Computed values

DFT-HSE06 gives In replacing W (In_{W}) in a sheet of ordered W₀.₅Mo₀.₅S₂ (1 in 6) a theoretical ε(lowest unoccupied) − ε(highest occupied) of 0.991 eV and a maximum site-projected spin moment of 0.558 Bohr magnetons.

DFT-HSE06 gives NaCoF₄ (space group Cmmm) a theoretical ε(lowest unoccupied) − ε(highest occupied) of 4.108 eV and a maximum site-projected spin moment of 3.296 Bohr magnetons.

DFT-PBE gives a neutral vacancy on the In sublattice (V_{In}) in ordered In₀.₈Ga₀.₂Sb (space group I-4) (30-atom cell) a theoretical ε(lowest unoccupied) − ε(highest occupied) of 0.000 eV.

DFT-HSE06 gives Cl replacing S (Cl_{S}) (site 3 of 4) in ordered In₀.₂₅Ga₀.₇₅S (space group P3m1) (1 in 16) a theoretical ε(lowest unoccupied) − ε(highest occupied) of 0.000 eV.

rVV10 gives As replacing Se (As_{Se}) in HfZrS₂Se₂ (space group P-3m1) (1 in 8) a theoretical ε(lowest unoccupied) − ε(highest occupied) of 0.000 eV.

DFT-PBEsol predicts that C replacing Ge (C_{Ge}) (site 3 of 6) in ordered Si₀.₅Ge₀.₅ (space group P3m1) (1 in 18) has a theoretical ε(lowest unoccupied) − ε(highest occupied) of 0.000 eV.

DFT-HSE06 predicts that a neutral Ga vacancy (site 4 of 5) in Ga5AlP3Sb3 (space group P3m1) (36-atom cell) (remark: doubtful: the step to a band edge, which was taken from another method's bands, may not hold here) has a theoretical ε(lowest unoccupied) − ε(highest occupied) of 0.000 eV.

GFN1-xTB (tight binding) gives Si substituting for Ge (site 2 of 2) in 4H-Ge (space group P63/mmc) (1 in 32) a theoretical ε(lowest unoccupied) − ε(highest occupied) of 0.000 eV.

PBE+D2 gives substitutional Br (Br_{Se}) in Se (space group P3₁21) (5.56% Br) a theoretical ε(lowest unoccupied) − ε(highest occupied) of 0.000 eV.

DFT-PBEsol gives Mo replacing W (Mo_{W}) in WS₃ (space group Pm-3m) (1 in 8) a theoretical ε(lowest unoccupied) − ε(highest occupied) of 0.000 eV.

DFT (LDA) predicts that Pb replacing Sb (Pb_{Sb}) in TlSbPF (space group R3m) (1 in 7) has a theoretical ε(lowest unoccupied) − ε(highest occupied) of 0.000 eV.

HSE06@PBE gives P replacing As (P_{As}) in NbAs (space group I4₁md) (1 in 18) a theoretical ε(lowest unoccupied) − ε(highest occupied) of 0.085 eV.